Simulation summary

compound & space group & case & theory & remark & result \\
\hline
NaNO2 & Imm2 & C substituting for N, 12.5% C & DFT-PBE & - & computed HOMO-LUMO gap 1.056 eV \\
monoclinic H2CoO2 & C2/m, no. 12 & - & HSEsol & - & computed HOMO-LUMO gap 3.629 eV; largest local magnetic moment (spin contribution) 2.644 μ_B \\
cubic CsSbO3 & Pm-3m, no. 221 & Sn_Sb center, sublattice concentration 1/8 & DFT-PBEsol & - & computed HOMO-LUMO gap 0.000 eV \\
rhombohedral AlGaO3 & R-3, no. 148 & N_O center, N doping level: 16.7% & PBE0@PBE & - & computed HOMO-LUMO gap 2.664 eV; total spin magnetic moment of the cell 1 μ_B; largest local magnetic moment (spin contribution) 0.274 μ_B \\
rhombohedral ordered Mg0.25Zn0.75O & R-3m, no. 166 & N_O center (next to 6 Zn), sublattice concentration 1/16 & HSEsol & - & computed HOMO-LUMO gap 0.000 eV \\
trigonal ordered Si0.5Ge0.5 & P3m1, no. 156 & neutral Ge_Si center (site 2 of 4), simulation box of 32 atoms & DFT-PBEsol & - & computed HOMO-LUMO gap 0.135 eV \\
tetragonal ordered Al0.5Ga0.5P & P-4m2, no. 115 & neutral Al_Ga center (site 1 of 2), simulation box of 24 atoms & B3LYP & - & computed HOMO-LUMO gap 2.888 eV \\
ordered InSe0.5S0.5 & - & Sb_Se center in a sheet, Sb doping level: 11.1% & HSEsol & doubtful: the step to a band edge, which was taken from another method's bands, may not hold here & computed HOMO-LUMO gap 0.222 eV \\
tetragonal B2PN & P-4m2, no. 115 & Se_P center, sublattice concentration 1/8 & B3LYP & - & computed HOMO-LUMO gap 0.000 eV \\
ZrSSe & P3m1 & neutral S vacancy (site 1 of 3), 36-atom cell & DFT-HSE06 & doubtful: the moment doesn't fit the electron count, so bands are partly filled on this k-mesh & computed HOMO-LUMO gap 0.000 eV; total spin magnetic moment of the cell 1.489 μ_B; largest local magnetic moment (spin contribution) 0.143 μ_B \\
hexagonal ordered WS1.5Se0.5 & P-6m2, no. 187 & Cl_Se center, Cl doping level: 25% & DFT-PBE & - & computed HOMO-LUMO gap 0.000 eV \\
monoclinic AlB5N3P3 & Cm, no. 8 & neutral V_N center (site 2 of 3), simulation box of 36 atoms & PBEsol+D3 & doubtful: the moment doesn't fit the electron count, so bands are partly filled on this k-mesh & computed HOMO-LUMO gap 0.000 eV \\